When Ni(PF3)4 on the Al/Ni-terminated (110) surface of NiAl at an initial CH3CH(CH2)CH3 coverage of 1.8 nm⁻² (in-plane cell area 1.64 nm²) is calculated with optB88-vdW//rev-vdW-DF2 (remark: the same calculation in rev-vdW-DF2 missed its lab check on clean surfaces), the adsorption energy E_ads (negative = bound) is -0.93 eV and the adsorption energy penalty vs. the clean surface (positive = weaker binding) is -0.30 eV.